| Compound | Case | Functional | Remark | Result |
|---|---|---|---|---|
| amorphous SiO2 with 4.1 F/nm² | etch step (*O)SiF3 + CF3(g) → *O• + SiF3(CF3)(g) (CF3• breaking the last Si-O back bond, from the Si side; once the site has reacted with 2 HF), initial bond lengths at one Si site: Si–F 1.56, 1.57, 1.57 Å, Si–O 1.60 Å, cell area 1.45 nm² | rev-vdW-DF2//r²SCAN+rVV10 | not checked against measurements; one patch of a glass that a learned potential made; one site of one small amorphous model; other bonds change too; the surface is metastable, as it has a lower form | reaction energy from the separated reactants to the separated products 2.66 eV; reaction energy before product desorption, relative to the separated reactants 2.30 eV; desorption energy (E_des) of the gas-phase product 0.36 eV |
| hydroxyl-terminated monoclinic HfO2(-111) with 2.3 terminal and 2.3 bridged OH per nm² | band of the Hf-O stretch of O bonded to three Hf and Si (one mode per cell) at the reacting site after the step O-H* + SiCl4 → O-SiCl3* + HCl, 1.3 nm² per periodic cell | DFT (PBEsol) | the product may have lower forms | mean length of the bonds involved in the stretch 2.303 Å |